crystal; space group; system; method; remark; Fermi contact term for ⁶⁹Ga [MHz]; b(⁶⁹Ga) (axial hf term, A∥ = a + 2b) [MHz]
beta-Ga2O3; C2/m; Cd on Ga's site, charge +1, spin 1, on the Ga site with 6 O at a mean 2.00 Å, about Cs symmetry, nucleus: Ga with 4 O at 1.82 to 1.88 Å, 1.88 Å from the atom with the most spin, mean of 2 alike; PBEsol on HSE06 geometries; the isotropic part lacks core polarization; -20.8; 0.71
gallium(III) arsenide; -; Ga-site Au (Au(Ga)), charge +1, spin 3/2, about C3v symmetry, nucleus: Ga with 4 As at 2.45 to 2.47 Å, 4.04 Å from the atom with the most spin, mean of 3 alike; r²SCAN on HSE06 geometries; "the ground state is unsure; the isotropic part lacks core polarization; in a test radical the isotropic part was over 25% off the all-electron value"; -4.58; 1.78
gallium(III) nitride; -; Ca-vacancy pair (Ca(Ga)–V(N)), charge +1, spin 1/2, about Cs symmetry, nucleus: Ga with 4 N at 1.93 to 1.99 Å, 3.04 Å from the atom with the most spin, mean of 2 alike; PBEsol on HSE06 geometries; "rough, as it's sensitive to the k-mesh; the isotropic part lacks core polarization"; 39.6; 1.81
gallium(III) phosphide; -; Ga-site Hf (Hf(Ga)), charge 0, spin 1/2, about D2 symmetry, nucleus: Ga with 4 P at 2.35 to 2.36 Å, 3.9 Å from the atom with the most spin, mean of 4 alike, the higher in isotropic coupling's size of 2 such; r²SCAN on HSE06 geometries; "the isotropic part lacks core polarization; in a test radical the isotropic part was over 25% off the all-electron value"; 72.3; 1.29